[DFT-r2SCAN] MgTaNiIr in F-43m: shear modulus = 81.4 GPa, Young's modulus = 215 GPa, Poisson ratio = 0.32, density = 12.8 g/cm³, hydrostatic bulk modulus = 200 GPa, universal anisotropy index = 1.4
[r2SCAN+rVV10] orthorhombic K₂GaSb₂ in Pnma: electrons per atom (filled shells, K 3p) = 6.0, band centre from the valence band top (filled shells, K 3p) = -14.43 eV, electrons per atom (filled shells, Ga 4s) = 1.2, band centre from the valence band top (filled shells, Ga 4s) = -6.33 eV, electrons per atom (filled shells, Ga 4p) = 2.1, electrons per atom (filled shells, Sb 5s) = 1.6
[r2SCAN+U] monoclinic Cs₄NpBr₇ in C2/m: energy above hull = 51 meV/atom, density = 4.02 g/cm³
[DFT-r2SCAN] Sc3ZrAl8 in P3m1: states at the Fermi level = 0.50 per eV per atom
[DFT-r2SCAN] tetragonal Gd₄Cu₂O in I4/mmm: mean Bader charge (Gd) = 1.28 e, mean Bader charge (Cu) = -1.82 e, mean Bader charge (O) = -1.47 e
[r2SCAN+rVV10] C14H10F6N2 in P-1: nearest neighbours (C–H) = 1.08 Å, nearest neighbours (C–N) = 1.15 Å, nearest neighbours (C–C) = 1.34 Å, nearest neighbours (C–F) = 1.34 Å
[r2SCAN+rVV10] orthorhombic TlBa₂DyS₅ in Cmc2₁: formation energy = -1.90 eV per atom
[r2SCAN+U] trigonal Rb₃CrV₂O₈ in P3̄m1: volume = 15.6 Å³ per atom